DFT results

According to PBEsol + non-self-consistent spin-orbit coupling on rescaled r²SCAN geometries, a free-standing 0.65 nm thick (110) film of ZrN [Fm-3m] (4 atomic layers, 300 K, current along [001]) (remark: not checked against measurements; functionals differ widely on its moments) has a Sharvin conductance per unit width with EF shifted by -0.2 eV of 5.47 G₀/nm, a Sharvin conductance per unit width with EF shifted by -0.1 eV of 4.95 G₀/nm, a Sharvin conductance per unit width with EF shifted by +0.1 eV of 4.64 G₀/nm and a Sharvin conductance per unit width with EF shifted by +0.2 eV of 5.82 G₀/nm.

According to RPBE on rescaled r²SCAN geometries, a substrate-free layer, 1.31 nm thick, parallel to the (100) plane of CoSi [P213, no. 198] (24-atomic-layer slab, Co/Si termination on both sides, each cleaved 0.87 Å above the next Co/Si layer, in-plane current along the more conductive <100> direction at 300 K) (remark: not checked against measurements; functionals differ widely on its moments) has a conductance per unit width in the ballistic limit of 4.32 G₀/nm, a G_ballistic/A of 0.250 ×10¹⁵ S/m², a ballistic conductance per unit area relative to bulk of 3.32, a CRTA conductivity divided by the bulk value at identical τ of 2.78 and a ballistic conductance fraction max(G↑, G↓)/(G↑ + G↓) of 51 %.

According to RPBE on rescaled r²SCAN geometries, a substrate-free layer, 0.84 nm thick, parallel to the (001) plane of NiSi [Pnma, no. 62] (conduction along [100] at 300 K, slab of 12 atomic layers cleaved to leave Si 0.59 Å above the underlying Ni plane on each face, ordered array of 5.9 H adatoms per nm² on the upper face) (remark: not checked against measurements) has a Sharvin conductance per unit width with EF shifted by -0.2 eV of 3.77 G₀/nm, a Sharvin conductance per unit width with EF shifted by -0.1 eV of 4.51 G₀/nm, a Sharvin conductance per unit width with EF shifted by +0.1 eV of 3.32 G₀/nm and a Sharvin conductance per unit width with EF shifted by +0.2 eV of 3.46 G₀/nm.

According to PBEsol on rescaled r²SCAN geometries, a substrate-free layer, 0.71 nm thick, parallel to the (111) plane of ScAl3 [Pm-3m, no. 221] (slab of 3 atomic layers, ordered F adlayer (3.5 atoms/nm²) on the top surface, 300 K, transport along [1-21]) (remark: not checked against measurements) has a conductance per unit width in the ballistic limit of 2.70 G₀/nm, a G_ballistic/A of 0.297 ×10¹⁵ S/m², a ballistic conductance per unit area relative to bulk of 0.523, a CRTA conductivity divided by the bulk value at identical τ of 0.223 and a ballistic conductance ratio G/G_clean (same crystallographic direction) of 0.892.